First-principles data

r2SCAN with HSE06 band edges run on Co/ZnTe(001) (remark: this method failed a lab check: a barrier's change between two contacts on one III–V crystal; this method failed a lab check: a barrier's change between two nitrides or other such compounds on Si or Ge) finished: Schottky barrier Φn = 1.70 eV, Schottky barrier Φp = 0.26 eV
r2SCAN+rVV10 run on Fm3̄m HfN(100)/Fm3̄m CoSi₂(111) finished: ideal work of separation (W_sep) = 2.71 J m-2, minimum interfacial distance = 2.11 Å, contact potential difference V_CPD = -3.03 eV
r2SCAN+rVV10 with HSE06 band edges run on Pbam Y₄C₅(010)/Fm3̄m Mg₂Sn(110) interface (remark: this method failed a lab check: a barrier's change between two metals on one substrate) finished: Schottky barrier Φn = 0.11 eV, Schottky barrier Φp = -0.07 eV
r2SCAN meta-GGA run on Au3Cu on AlP(110) finished: energy per unit interface area = 0.57 J m-2
r2SCAN+rVV10 with HSE06 band edges run on P3₁21 Se(101̄0)/Pmn2₁ Cu₂CdGeS₄(110) finished: valence-band offset (film minus the substrate) = -0.27 eV, conduction-band offset (film minus the substrate) = -0.39 eV
r2SCAN with hybrid band edges run on Lu₀.₇Y₀.₃O₁.₅ in contact with GaN (remark: a learned potential made the glass) finished: valence-band offset (semiconductor minus the insulator) = 1.295 eV
r2SCAN with HSE06 band edges run on TaSi₂/Si(110), with segregated Mo (remark: this method failed its lab check) finished: Schottky barrier Φn = 0.48 eV, Schottky barrier Φp = 0.64 eV
r2SCAN+rVV10 with HSE06 band edges run on I4/m Nb5Se4(100) on Pna21 BeSiN2(010) (remark: this method failed a lab check: a barrier's change between two metals on one substrate) finished: Schottky barrier Φn = 3.51 eV, Schottky barrier Φp = 2.99 eV
r2SCAN with HSE06 band edges run on Ca₃Sb in contact with ZrO₂ (remark: a learned potential made the glass; doubtful) finished: Schottky barrier Φp = 4.335 eV
r2SCAN+rVV10 run on Rh(111) on Al2SiO5(101) (andalusite structure) finished: separation between the metal and substrate slabs = 1.90 Å
r2SCAN+rVV10 with HSE06 band edges run on monolayer WS2 on NbC(100) (remark: this method failed a lab check: a barrier's change between two contacts, against spectra) finished: Schottky barrier Φn = 0.217 eV, Schottky barrier Φp = 1.849 eV
r2SCAN+rVV10 with HSE06 band edges run on Pmc2₁ AlGaN₂(100) [wurtzite (11-20)]/P6₃/mmc WS₂(0001) finished: valence-band offset (film minus the substrate) = -1.37 eV, conduction-band offset (film minus the substrate) = 1.52 eV
r2SCAN+rVV10 run on film of Ta(110) on LiF(001) (remark: this method failed a lab check: a work of adhesion's change between two substrates) finished: separation work = 0.31 J m-2, interfacial work of adhesion (bounded above by 2γ of the metal) = 0.31 J m-2, wetting angle = 153 °
r2SCAN meta-GGA run on Ti₂AlN/Ge(110) finished: energy per unit interface area = -0.49 J m-2
r2SCAN with HSE06 band edges run on AlPt in contact with HfO₂ (remark: a learned potential made the glass; doubtful) finished: Schottky barrier Φp = 3.748 eV
r2SCAN+rVV10 run on film of Pt(111) on WO₃(1̄01) (remark: this method failed a lab check: a work of adhesion's change between two substrates) finished: separation work = 0.43 J m-2, interfacial work of adhesion (bounded above by 2γ of the metal) = 0.43 J m-2, wetting angle = 143 °